Calculations on aqueous [Fe(C3H4N2)2(H2O)4]²⁺ (octahedral, quintet, ligand bound by 2 ring N, protonated at ring N ×2; ligand, in any protonation state: pyrazole) with ωB97M-V/SMD//B3LYP-D4 with no outer waters yield a partial charge on Fe from IAO population analysis of 1.41 e, a mean intrinsic atomic orbital charge per pyrazole ligand of 0.12 e, an IAO group charge averaged over the water ligands of 0.09 e, an IAO partial charge of the most positively charged hydrogen atom of 0.435 e and a Fe spin population of 3.79.